First-principles data

Formula	Symmetry	System	Theory	Remark	Result	experiment
Sr2Ni2GeP	P21	-	r²SCAN	-	shear modulus 31 GPa; Young's modulus 83 GPa	-
Mg2GeSe3	P-3m1, no. 164	-	r²SCAN	-	formation energy -0.99 eV/atom	-
LiZrIrSi	F-43m	-	GGA-PBEsol	-	calculated least direct gap 2.04 eV	-
La3NTe3	I4_132, no. 214	-	r²SCAN	-	formation energy -1.49 eV/atom	-
Ga4Ru3Mn	Im-3m, no. 229	-	r²SCAN	-	bulk modulus 190 GPa	-
GaSi3C3N	Pm	-	G0W0 with spin-orbit coupling	-	calculated band gap 3.94 eV	-
Ti2Ac2O7	Fd-3m, no. 227	-	r2SCAN+U	-	density 7.30 g/cm³; energy above competing phases 135 meV/atom	-
AlGaS3	Cc, no. 9	-	r2SCAN+rVV10	-	volume 21.4 Å³/atom	-
Mn3Li3O8	Pmna, no. 53	-	r²SCAN	-	magnetic moment 0.57 μB/atom	-
Sc3AsTe	Pnma, no. 62	-	GGA-PBEsol	-	bulk modulus 85 GPa	-
TcSi2CN3	Pnma, no. 62	-	r²SCAN	-	volume 10.5 Å³/atom	-
CoLaGe	P4/nmm, no. 129	-	r²SCAN	-	formation energy -0.60 eV/atom	-
V3Ge5As	C2, no. 5	-	r²SCAN	-	density 7.48 g/cm³; energy above competing phases 171 meV/atom; cohesive energy 4.16 eV/atom; states at Fermi level 0.24 per eV per atom	-
Ce12CsO24	R-3, no. 148	-	r²SCAN	the magnetic order is undecided	magnetic moment 0.03 μB/atom	-
Ti3Te2O12	P312, no. 149	missing oxygen atom (V_O)	the study of a defect in HSE06 (with r2SCAN's lattice and size correction)	-	defect's donor level by HSE06, below the conduction-band bottom 1.64 eV; distance of the anion vacancy's deepest level from a band edge, by HSE06 1.64 eV	-
Hf3SnO18As4	C2/m, no. 12	-	r²SCAN	-	calculated band gap 3.74 eV	-
CrCuO4	P2_1/m, no. 11	(001) face	r2SCAN+U+rVV10	-	ionization potential 8.83 eV	-
Al7Ti5	C2/m, no. 12	-	r²SCAN	-	bulk modulus 119 GPa	-
Ni4ScGe2	P4_2/mnm, no. 136	-	r²SCAN	-	magnetic moment 0.00 μB/atom	-
CuI	Pnma	-	HSE	-	calculated band gap 2.60 eV	CuI (zincblende, F-43m): band gap = 3.1 eV
Al4CoFe3	P4/mmm, no. 123	-	r²SCAN	-	spin polarisation of the current, negative for the minority spin 0.00 %; lowest plasma frequency of any direction 2.65 eV; highest plasma frequency of any direction 2.79 eV; resistivity times mean free path 27.4 10⁻¹⁶ Ω m²; resistivity times mean free path, along the best axis 24.2 10⁻¹⁶ Ω m²; resistivity times mean free path, along the worst axis 37.1 10⁻¹⁶ Ω m²	-
V9W5Se24	Pmm2	-	r²SCAN	the magnetic order is undecided	largest atomic moment 1.97 μB; magnetisation 0.07 T; size of the spin polarisation at Fermi level 16 %	-
Na4SiO4	P-42_1c, no. 114	(110) face	r²SCAN	-	surface energy 0.41 J/m2	-
Fe2MgO3	Cmcm, no. 63	-	r2SCAN+U	-	density 4.40 g/cm³; energy above competing phases 65 meV/atom	-